First-principles data

compound; space group; case; method; remark; result
marcasite-type RuTe2; -; point defect F_Te; r²SCAN with HSE06 band edges; -; "number of singly occupied orbitals in the +1 charge state 0.00; number of singly occupied orbitals in the 0 charge state 1; number of singly occupied orbitals in the -1 charge state 0.00"
cubic ZrOS; -; point defect V_O; r²SCAN with HSE06 band edges; further charges may be stable; "number of singly occupied orbitals in the +2 charge state 0.00; number of singly occupied orbitals in the +1 charge state 1; number of singly occupied orbitals in the 0 charge state 0.00"
SrGa2Si2O8; C2/c; Mg on Ga's site, site 8f at 0.13 0.07 0.88; r²SCAN with HSE06 band edges; further charges may be stable; "number of singly occupied orbitals in the 0 charge state 1; number of singly occupied orbitals in the -1 charge state 0.00"
MgCd3O4; P-43m; interstitial O; r²SCAN with HSE06 band edges; -; "number of singly occupied orbitals in the +1 charge state 1; number of singly occupied orbitals in the 0 charge state 0.00"
Ba2AgSi3; Fddd; Ga on Si's site, site 32h at 0.11 0.3 0.88; r²SCAN with HSE06 band edges; -; "number of singly occupied orbitals in the 0 charge state 1; number of singly occupied orbitals in the -1 charge state 0.00"
chalcopyrite GaSb0.5As0.5; -; point defect O_Sb; r²SCAN+rVV10 with HSE06 band edges; further charges may be stable; "number of singly occupied orbitals in the 0 charge state 1; number of singly occupied orbitals in the -1 charge state 0.00"
PtS; P4_2/m, no. 84; point defect S_i; r²SCAN with HSE06 band edges; -; "number of singly occupied orbitals in the +3 charge state 1; number of singly occupied orbitals in the +2 charge state 0.00; number of singly occupied orbitals in the +1 charge state 1; number of singly occupied orbitals in the 0 charge state 0.00"
BaGe2O5; Cmce; Co on Ge's site, site 8f at 0 0.17 0.82; r²SCAN with HSE06 band edges; -; "number of singly occupied orbitals in the +1 charge state 2; number of singly occupied orbitals in the 0 charge state 1; number of singly occupied orbitals in the -1 charge state 0.00; number of singly occupied orbitals in the -2 charge state 3"
Sr2GaNbO6; I4/m, no. 87; point defect Li_Sr; r²SCAN with HSE06 band edges; further charges may be stable; "number of singly occupied orbitals in the +1 charge state 0.00; number of singly occupied orbitals in the 0 charge state 1; number of singly occupied orbitals in the -1 charge state 0.00"
SrAu2O4; I4_1/a, no. 88; point defect H_i; r²SCAN with HSE06 band edges; -; "number of singly occupied orbitals in the +1 charge state 0.00; number of singly occupied orbitals in the 0 charge state 1; number of singly occupied orbitals in the -1 charge state 0.00"
NaCl-type BaO; -; point defect V_O; r²SCAN with HSE06 band edges; further charges may be stable; "number of singly occupied orbitals in the +2 charge state 0.00; number of singly occupied orbitals in the +1 charge state 1"
BaZnO2; P3_121, no. 152; point defect V_O; r²SCAN with HSE06 band edges; further charges may be stable; "number of singly occupied orbitals in the +2 charge state 0.00; number of singly occupied orbitals in the +1 charge state 1; number of singly occupied orbitals in the 0 charge state 0.00"
monoclinic Y2O3; C2/m, no. 12; point defect S_O, crystallographic site 2a located at 0, 0, 0; r²SCAN with HSE06 band edges; further charges may be stable; "number of singly occupied orbitals in the +4 charge state 0.00; number of singly occupied orbitals in the 0 charge state 0.00; number of singly occupied orbitals in the -1 charge state 1; number of singly occupied orbitals in the -2 charge state 0.00"
parawollastonite (CaSiO3); P21/c; interstitial Ca; r²SCAN with HSE06 band edges; further charges may be stable; "number of singly occupied orbitals in the +2 charge state 0.00; number of singly occupied orbitals in the +1 charge state 1; number of singly occupied orbitals in the 0 charge state 0.00"
SrCuAs; P6_3/mmc, no. 194; point defect Sr_i; r²SCAN with HSE06 band edges; further charges may be stable; "number of singly occupied orbitals in the +2 charge state 0.00; number of singly occupied orbitals in the +1 charge state 1; number of singly occupied orbitals in the 0 charge state 0.00"
Zn2As2O7; C2/c, no. 15; point defect Li_Zn, at (0.18, 0.31, 0.71), Wyckoff 8f; r²SCAN with HSE06 band edges; further charges may be stable; "number of singly occupied orbitals in the 0 charge state 1; number of singly occupied orbitals in the -1 charge state 0.00"
ordered AgIn0.5Ga0.5Se2; I-4, no. 82; point defect V_In; r²SCAN+rVV10 with HSE06 band edges; further charges may be stable; "number of singly occupied orbitals in the +2 charge state 1; number of singly occupied orbitals in the 0 charge state 1; number of singly occupied orbitals in the -1 charge state 0.00; number of singly occupied orbitals in the -2 charge state 1; number of singly occupied orbitals in the -3 charge state 0.00"
MgCN2; P6_3/mmc, no. 194; point defect V_N; r²SCAN with HSE06 band edges; -; "number of singly occupied orbitals in the +1 charge state 0.00; number of singly occupied orbitals in the 0 charge state 1; number of singly occupied orbitals in the -1 charge state 0.00; number of singly occupied orbitals in the -2 charge state 1"
AgZn2AlS4; I-42m, no. 121; point defect Ni_Zn; r²SCAN with HSE06 band edges; -; "number of singly occupied orbitals in the +1 charge state 3; number of singly occupied orbitals in the 0 charge state 2; number of singly occupied orbitals in the -1 charge state 1"
Ba3As14; P2_1/c, no. 14; point defect V_As, on the 4e position, fractional coordinates 0.34, 0.72, 0.72; r²SCAN+rVV10 with HSE06 band edges; further charges may be stable; "number of singly occupied orbitals in the +1 charge state 0.00; number of singly occupied orbitals in the 0 charge state 1; number of singly occupied orbitals in the -1 charge state 0.00; number of singly occupied orbitals in the -3 charge state 0.00"
ordered W0.5Mo0.5Se2; Cmm2, no. 35; point defect Se_Mo; r²SCAN+rVV10 with HSE06 band edges; further charges may be stable; "number of singly occupied orbitals in the 0 charge state 0.00; number of singly occupied orbitals in the -1 charge state 1; number of singly occupied orbitals in the -2 charge state 0.00"
Bi2In4S9; P-3c1, no. 165; point defect Cr_In, Wyckoff 4d, x = 1/3, y = 2/3, z = 0.02; r²SCAN with HSE06 band edges; further charges may be stable; "number of singly occupied orbitals in the 0 charge state 3; number of singly occupied orbitals in the -1 charge state 4"
wurtzite GaP; -; point defect P_i; r²SCAN with HSE06 band edges; -; "number of singly occupied orbitals in the +1 charge state 0.00; number of singly occupied orbitals in the 0 charge state 1; number of singly occupied orbitals in the -1 charge state 0.00"
Sr3AlSb3; Cmce, no. 64; point defect Sr_i; r²SCAN+rVV10 with HSE06 band edges; further charges may be stable; "number of singly occupied orbitals in the +2 charge state 0.00; number of singly occupied orbitals in the +1 charge state 1"
6H-SiC; P6_3mc, no. 186; point defect Si_i; r²SCAN with HSE06 band edges; further charges may be stable; "number of singly occupied orbitals in the +4 charge state 0.00; number of singly occupied orbitals in the +2 charge state 0.00; number of singly occupied orbitals in the +1 charge state 1; number of singly occupied orbitals in the 0 charge state 0.00"
K2(OH)Br; P2_1/m, no. 11; point defect Se_Br; r²SCAN with HSE06 band edges; -; "number of singly occupied orbitals in the +3 charge state 0.00; number of singly occupied orbitals in the +2 charge state 1; number of singly occupied orbitals in the 0 charge state 1; number of singly occupied orbitals in the -1 charge state 0.00"
CaAlO(BO3); Ccc2, no. 37; point defect Li_Ca; r²SCAN with HSE06 band edges; further charges may be stable; "number of singly occupied orbitals in the 0 charge state 1; number of singly occupied orbitals in the -1 charge state 0.00"
Nb3Sb2Te5; I-43m, no. 217; point defect Br_Te, 12d: 0.25, 0.5, 0; r²SCAN with HSE06 band edges; -; "number of singly occupied orbitals in the +1 charge state 0.00; number of singly occupied orbitals in the 0 charge state 1"
Sr2Ge2Se5; P2_1/c, no. 14; point defect V_Se, on the 4e position, fractional coordinates 0.1, 0.09, 0.94; r²SCAN+rVV10 with HSE06 band edges; further charges may be stable; "number of singly occupied orbitals in the +2 charge state 0.00; number of singly occupied orbitals in the +1 charge state 1; number of singly occupied orbitals in the 0 charge state 0.00; number of singly occupied orbitals in the -2 charge state 0.00"
C10H10Na2O8S2; P2_1/c, no. 14; point defect N_O, on the 4e position, fractional coordinates 0.18, 0.61, 0.84; r²SCAN+rVV10 with HSE06 band edges; -; "number of singly occupied orbitals in the +1 charge state 0.00; number of singly occupied orbitals in the 0 charge state 1; number of singly occupied orbitals in the -1 charge state 0.00"
chalcopyrite CuBSe2; I-42d, no. 122; point defect Br_Se; r²SCAN with HSE06 band edges; -; "number of singly occupied orbitals in the +1 charge state 0.00; number of singly occupied orbitals in the 0 charge state 1; number of singly occupied orbitals in the -1 charge state 0.00"
Bi6MgO8(SO4)2; C2, no. 5; point defect Li_Mg; r²SCAN with HSE06 band edges; -; "number of singly occupied orbitals in the +1 charge state 0.00; number of singly occupied orbitals in the 0 charge state 1; number of singly occupied orbitals in the -1 charge state 0.00"